Computed values

With r²SCAN, we obtain for MgFe<sub>3</sub>B<sub>2</sub> (P6<sub>4</sub>22, no. 181) a calculated electronic band gap of 0.00 eV.

Calculations on Zr<sub>2</sub>TiNi<sub>3</sub>PdAs<sub>4</sub> (Pm, no. 6) with r²SCAN yield a formation enthalpy of -0.81 eV per atom.

With r2SCAN+rVV10, we obtain for C<sub>7</sub>H<sub>20</sub>ClO<sub>2</sub>PSi<sub>2</sub> (P-1, no. 2) an elastic constant C<sub>24</sub> of 0.3 GPa, an elastic constant C<sub>25</sub> of 0.0 GPa, an elastic constant C<sub>26</sub> of -0.8 GPa, an elastic constant C<sub>34</sub> of 0.4 GPa, an elastic constant C<sub>35</sub> of 1.2 GPa and an elastic constant C<sub>36</sub> of -1.3 GPa.

Calculations on Mn2CoGe (Imm2) with r²SCAN yield a calculated electronic band gap of 0.00 eV.

Calculations on CaMgF<sub>4</sub> (P4/nbm, no. 125) with r2SCAN with spin–orbit coupling yield a magnitude of the valence-band spin splitting of 0.00 meV, a valence-band spin-splitting coefficient α of 0.00 eV Å, a CB spin splitting of 0.00 meV and a SOC-induced spin-splitting parameter α (conduction band) of 0.00 eV Å.

Calculations on ScMn2Ge2 (I4/mmm) with r²SCAN yield an average Bader charge of Sc of 1.57 e, an average Bader charge of Mn of 0.36 e and an average Bader charge of Ge of -1.14 e.

With r²SCAN, we obtain for Mg<sub>14</sub>ZnIn (P4/mmm, no. 123) a bulk modulus B<sub>0</sub> of 42 GPa.

Calculations on C<sub>23</sub>H<sub>14</sub>N<sub>2</sub> (P2<sub>1</sub>, no. 4) with r2SCAN+rVV10 yield an average Bader charge of C of 0.08 e, an average Bader charge of H of 0.06 e and an average Bader charge of N of -1.34 e.

Calculations on Sn<sub>3</sub>Bi<sub>2</sub>Sb<sub>6</sub> (R-3m, no. 166) with r2SCAN+rVV10 yield an ε′(633 nm) of -36 and an imaginary part of the dielectric function at 633 nm of 32.

Calculations on Ca<sub>3</sub>PtIn<sub>3</sub>Sn<sub>2</sub> (P-62m, no. 189) with r²SCAN yield a bulk modulus B<sub>0</sub> of 58 GPa.

Calculations on RbAuBr<sub>5</sub> (C2/c, no. 15) with HSE yield a calculated electronic band gap of 0.00 eV.

With r2SCAN+U, we obtain for Cs2RbNpF8 (I-4m2) an average Bader charge of Cs of 0.94 e, an average Bader charge of Rb of 0.92 e, an average Bader charge of Np of 3.08 e and an average Bader charge of F of -0.73 e.